First-principles data

Compound & Space group & Functional & Magnetic ions' share of the states at the poorer edge of the gap by DMFT, taken as 0 if there is no gap or a wide band sets it [%] \\
\hline
Nb$_2$MnCo$_3$ & #194 & PBEsol+DMFT at 600 K with a fixed double counting & 0.00 \\